## Cs$_2$LiMgAsTe [P2$_1$/m]
G0W0@r2SCAN results
calculated QP gap at the G0W0 level: 2.76 eV

## Na$_2$(BH$_4$)Br [I4$_1$/a]
G0W0@r2SCAN results
calculated QP gap at the G0W0 level: 8.74 eV

## PbTiO4 [P2/c]
G0W0@r2SCAN results
calculated QP gap at the G0W0 level: 2.96 eV

## KAlTe$_2$ [C2/c], against: water
G0W0@r2SCAN results
calculated QP gap at the G0W0 level: 3.67 eV

## K$_2$SrO$_2$ [Pbcn]
G0W0@r2SCAN results
calculated QP gap at the G0W0 level: 3.96 eV

## YAl(BO$_3$)$_2$ [R$\bar{3}$]
G0W0@r2SCAN results
calculated QP gap at the G0W0 level: 8.81 eV

## GaO [P6$_3$/mmc]
G0W0@r2SCAN results
calculated QP gap at the G0W0 level: 2.41 eV

## Rb$_5$CuSb$_2$ [R$\bar{3}$m]
G0W0@r2SCAN results
calculated QP gap at the G0W0 level: 1.71 eV

## GaAsO$_4$ [Cmcm]
G0W0@r2SCAN results
calculated QP gap at the G0W0 level: 4.95 eV

## ZnSbO$_3$F [Cm]
G0W0@r2SCAN results
calculated QP gap at the G0W0 level: 3.53 eV

## Ba$_6$Ga$_2$TeO$_{12}$ [C2/m]
G0W0@r2SCAN results
calculated QP gap at the G0W0 level: 4.63 eV

## Zn3TeO4F4 [P2/m]
G0W0@r2SCAN results
calculated QP gap at the G0W0 level: 3.98 eV

## CaY$_4$Si$_3$O$_{13}$ [P$\bar{3}$]
G0W0@r2SCAN results
calculated QP gap at the G0W0 level: 7.33 eV

## Ba$_2$SrTeO$_6$ [C2/m]
G0W0@r2SCAN results
calculated QP gap at the G0W0 level: 6.18 eV

## BaCaTe$_2$ [R$\bar{3}$m]
G0W0@r2SCAN results
calculated QP gap at the G0W0 level: 2.93 eV

## InSb2Se [P-1]
G0W0@r2SCAN results
calculated QP gap at the G0W0 level: 0.99 eV